With r2SCAN ΔSCF on r2SCAN+rVV10 geometries, we obtain for a surface O atom (bonded to H and Hf, and to Hf of the adsorbate; accepting an H bond from O; 0.1 Å above the adsorbate-free surface's top heavy atom) beside intact adsorbed Hf(OiPr)4 on hydroxylated monoclinic HfO2(-111), with 2.3 terminal OH and 2.3 bridging OH per nm² (coverage 0.57 per nm²) (remark: its lab check passed, but had no case like this) a binding energy E_b of the oxygen 1s level with respect to the vacuum level of the surface without adsorbates (calibrated to one measured line) of 536.76 eV, an E_B(O 1s) − E_B(substrate O 1s) of 1.55 eV, a ΔBE_initial(O 1s) vs. substrate peak of 0.54 eV and a final-state (screening) contribution to the O 1s binding energy shift from the substrate line of 1.01 eV.